Simulation summary

r²SCAN-D4/SMD//B3LYP-D4 gives the aqueous cleavage of the W-O bond of WO2(OH)-OWO2OH (a cluster model of WO3) by acid hydrolysis with H3O⁺ (2 further explicit waters, etchant at 1 mol/L, hydrolysis) (remark: this method missed its lab check; in ωB97M-V/SMD it lies below a neighboring minimum, so is no barrier from that side; includes the metal's uptake of water; the metal may hold too few waters; forms with a further bridge, which can be much lower, were left out) a Gibbs energy of the transition state relative to the separated reactants (W-O breaks, 25 °C) of 21.3 kJ/mol.
r²SCAN gives an Si atom inserted into amorphous Ir45Ta55 (inserted into the largest voids, then relaxed, average over sites) (remark: not checked against measurements; a learned potential made the glass) a solution energy (against bulk Si) of -0.94 eV and a solution energy at the easiest hop's saddle (against bulk Si) of 0.36 eV.
HSE06 on r²SCAN geometries gives an O atom (bonded to 3 Ga; 2.31 Å from the defect) at an O vacancy holding two H (charge 0; as two H on metals; the missing O was bonded to 3 Ga; nearest metals Ga at 1.9 Å, Ga at 2.1 Å, Ga at 2.6 Å, Ga at 3.0 Å and Ga at 3.4 Å) in gallium zinc oxide (amorphous, 5 Ga per 1 Zn) (remark: such values missed their lab check; a learned potential made the glass) a quadrupole coupling C_Q of ¹⁷O of 5.10 MHz.
r²SCAN predicts that cubic BN (F-43m) with Be on 1.56% of the B sites (1.3×10²¹ cm⁻³) (periodic array of neutral dopants, at the undoped r2SCAN lattice, no spin-orbit coupling) (remark: the same calculation in HSE06 missed its lab check) has an optical effective mass (undoped host with as many holes in rigid bands) of 0.703 m_e and a unscreened plasma energy (undoped host with as many holes in rigid bands) of 1.61 eV.
HSE06 on r²SCAN geometries gives an O atom (bonded to 3 Ga; 2.60 Å from the defect) at interstitial H (charge -1; as H on metal; nearest metals Ga at 1.6 Å, Zn at 2.4 Å, Ga at 2.8 Å, Zn at 2.9 Å and Ga at 3.0 Å) in In-Ga-Zn oxide (amorphous, 1:4:1 metal atomic ratio) (remark: such values missed their lab check; a learned potential made the glass; usually not the lowest form at this charge) a quadrupole coupling C_Q of ¹⁷O of 4.75 MHz.
optB88-vdW//rev-vdW-DF2 predicts that the reaction Cu(dmap)2* → Cu(CH3N(CH3)CH2C(CH3)O)(dmap)* + H* on Al/Cu-terminated θ-CuAl2(101) (dmap: 1-dimethylamino-2-propoxide) (remark: the same calculation in rev-vdW-DF2 missed its lab check; a bond is so stretched that an adsorbate may be little more than its pieces; the barrier may be far too high, as the path may not begin at the reactant's lowest pose; it probably has a faster way to split) has an activation barrier from the adsorbed reactant of 1.56 eV.
GGA-PBEsol predicts that Mn_1 on clean GaAs(110) (remark: the same calculation in r2SCAN+rVV10 missed its lab check on metal adatoms) has an adsorption energy from the free atom (negative if bound) of -2.595 eV.
PBE0-D3(BJ)//ωB97X-D3(BJ) predicts that an intermediate of the gas-phase ligand exchange MoO2I2 + BCl3 → MoO2ClI + BCl2I (singlet, with both the old and the new bonds) (remark: not checked against measurements) has an enthalpy at 298 K relative to the separated reactants of 37.1 kJ/mol.
RPBE on r²SCAN geometries predicts that dissolved Ca in AuAl2 (space group Fm-3m) (rich limits set by the pure elements or spontaneous vacancies, ignoring other compounds) (remark: the same calculation in r2SCAN missed its lab check; may not be converged with the cell's size; this route is in doubt) has an equilibrium activation energy of diffusion by Al vacancies, from its most stable site (Au-rich) of 1.29 eV and an equilibrium activation energy of diffusion by Al vacancies, from its most stable site (Al-rich) of 1.92 eV.
PBE0-D3(BJ) on r²SCAN+rVV10 geometries gives the reaction Ge-S + H2S → Ge-SH + H-S of one molecule with one Ge-S bond in amorphous GeS2 (at one 2.42 Å bond picked for a low product, with the attacked Ge bonded to 2 S, and the leaving S to 2 Ge at an angle of 89° to the bond) (remark: barely checked against measurements; a learned potential made the glass; probably about 0.2 eV too low, to judge by coupled cluster on molecules; leaves out any barrier to the bond's final parting) a transition-state energy (relative to the free gas and the empty glass) of 0.74 eV and an activation barrier (from the molecule's lowest state beside the bond) of 0.49 eV.
harmonic transition-state theory on optB88-vdW//rev-vdW-DF2 predicts that the reaction CH3CH2I* → CH2CH2I* + H* on Ir(111) precovered with 7.8 Cl per nm² (1.03 nm² cell) (remark: the same calculation in rev-vdW-DF2 missed its lab check on clean surfaces' barriers; the barrier may be too high, as the path starts above the reactants' lowest state; the layer rearranges into a higher form than its reference, and a lower one may exist; the search may have missed a lower arrangement of the layer) has a log10 of the forward rate constant in s⁻¹ (200 °C) of -0.3, a log10 of the forward rate constant in s⁻¹ (300 °C) of 1.9, a log10 of the forward rate constant in s⁻¹ (400 °C) of 3.5, a log10 of the backward rate constant in s⁻¹ (300 °C, per site at unit coverages) of 11.0 and a log10 of the reaction probability per collision from the gas (300 °C, if the layer doesn't block it) of -10.7.
rev-vdW-DF2 with spin-orbit coupling gives PtSe2 under PtSSe (Se-Pt-S from the bottom), AbC AcB-stacked bilayer (sites labeled bottom to top, uppercase for anions and lowercase for cations, strained to the same lattice parameter) (remark: not checked against measurements) a calculated band gap of 0.61 eV.
ωB97M(2) with measured sublimation enthalpies predicts that the reaction Ni(tmeda)Cl2(g) + 1/2 CH3OH(g) → Ni(s) + tmeda(g) + 1/2 CO(g) + 2 HCl(g) (tmeda: tetramethylethylenediamine) (remark: the same calculation in ωB97M-V missed its lab check) has a reaction enthalpy at 298 K of 1.94 eV.
r²SCAN+rVV10 gives an unsupported 8-cation-layer Hf0.5Zr0.5O2 (111) slab cleaved from the centrosymmetric orthorhombic Pbcn phase (Miller indices referred to a 4.9 × 5.7 × 5.2 Å cell, alternating Hf and Zr planes, clean surface) (remark: not checked against measurements) an energy of the crystal that it was cut from relative to the bulk monoclinic (P21/c) phase of 131.9 meV per cation.
r²SCAN on r²SCAN+rVV10 geometries gives an O atom (bonded to W; one of 2 alike) of intact adsorbed WO2Cl2 on α-cristobalite SiO2(101) with 4.9 single silanols per nm² (coverage 0.61 per nm²) a Bader charge of O (ground state) of -0.79 e, a Bader charge of O (with the core hole, counting its charge) of -0.50 e and an adsorbate's gain of Bader electrons with the core hole (which overstates the charge transfer) of 0.11.
DD-r²SCAN predicts that the point defect Sb_Al in rhombohedral perovskite LaAlO3 (total magnetic moment 0 μB for q = +2 and 1 μB for q = +1) (remark: one charge is never the lowest (negative U)) has a transition level above valence band (+2/+1) of 5.61 eV and a transition level below conduction band (+2/+1) of 0.63 eV.
CCSD(T)//PBE0-D3(BJ) gives the gas-phase reaction Ti(NMe2)3(OAc) → Ti(NMe2)3 + OAc (remark: not checked against measurements; the program warned about an electronic state) a bond dissociation enthalpy at 298 K of 507.0 kJ/mol.
r²SCAN+rVV10 predicts that EtSH adsorbed on hydroxylated tetragonal SrTiO3(001), SrO-ended, with 3.3 OH that bridge two Sr and 3.3 lattice OH per nm² (intact molecule, surface coverage 0.83 nm^-2) (remark: not checked against measurements; the real surface's reconstruction is left out; the surface is metastable, as it has a lower form; at best metastable, as a reacted form is lower in r2SCAN+rVV10) has an adsorption energy (negative if bound) of -0.82 eV.
PBEsol ΔSCF on r²SCAN+rVV10 geometries gives a Ti atom (in I3Ti; bonded to 3 I, and to 3 N of the surface) of the adsorbed product of the step N-H* + TiI4 → N-TiI3* + HI on TiN(111) slab capped by a complete layer of NH in place of the next N plane (coverage = 1.08/nm2) (remark: its lab check passed, but had no case like this; an idealized termination; the product may have lower forms; less sure for a transition metal in a compound) a core-level Ti 2p3/2 binding-energy shift (relative to the substrate's own line) of 0.55 eV.
PBEsol ΔSCF on r²SCAN+rVV10 geometries gives a Cl atom (bonded to Ti of the surface) of reacted SiCl4 (split into Cl3Si (on O and Ti) and Cl (on Ti)) on bare TiO2 anatase (101) surface (coverage = 0.86/nm2) (remark: not checked against measurements; other products may be lower) a core-level Cl 2p3/2 binding-energy shift (relative to Cl bonded to Si in gaseous SiCl4) of -3.50 eV.
r²SCAN + transition-state theory with a kT/h prefactor gives oxygen vacancy near the Al2SiO5/GaN(0001) interface (5.0 Å into the amorphous Al2SiO5 from interface 1, the Ga face, (0001), of GaN against Al2SiO5, total charge 0, reaction: the O vacancy + H2 → 2 H on its cations) (remark: one path at one site in one model; may include a change elsewhere in the stack; not checked against measurements) a log10 of the zero-point-corrected forward rate per second (at 125 °C) of -9.0, a log10 of the zero-point-corrected forward rate per second (at 400 °C) of 0.2, a log10 of the zero-point-corrected reverse rate per second (at 125 °C) of -16.3 and a log10 of the zero-point-corrected reverse rate per second (at 400 °C) of -4.1.
r²SCAN on HSE06 geometries predicts that the H_i-H_i associate in θ-Al2O3 (space group C2/m) (charge -1, spin 1/2, about C1 symmetry, nucleus: O with 3 Al at 1.77 to 1.88 Å, 2.26 Å from the atom with the most spin) (remark: this charge is never the stable one) has a quadrupole coupling eQVzz/h of ¹⁷O of 2.78 MHz and a net spin on the atom (in its Voronoi cell) of 0.038 electrons.
HISS gives a Si vacancy near the interface of Si3N4 on Si(001) (1.2 Å into the Si from interface 1) (remark: one site in one model; shallow levels aren't counted; includes a wider rearrangement of the stack; the carrier is trapped on other atoms nearby; its rebonding leaves an atom further out short of a bond) a stable charge with the Fermi level at the VBM of Si of 0.00 e and a stable charge with the Fermi level at the CBM of Si of -2 e.
HSE gives the As_N-Be_Ga associate in alpha-GaN (lowest-energy configuration for each charge state) (remark: not checked against measurements) a change in formation energy at a hydrostatic volume change of -1.5% (charge +1, Fermi level at the valence band top) of 162 meV, a change in formation energy at a hydrostatic volume change of +1.5% (charge +1, Fermi level at the valence band top) of -170 meV, a change in formation energy at -2% biaxial strain in the (001) plane (charge +1, Fermi level at the valence band top) of 189 meV, a change in formation energy at +2% biaxial strain in the (001) plane (charge +1, Fermi level at the valence band top) of -159 meV, a change in formation energy at -1% strain under uniaxial stress along [100] in the most favourable orientation (charge +1, Fermi level at the valence band top) of -46 meV and a change in formation energy at +1% strain under uniaxial stress along [100] in the most favourable orientation (charge +1, Fermi level at the valence band top) of -106 meV.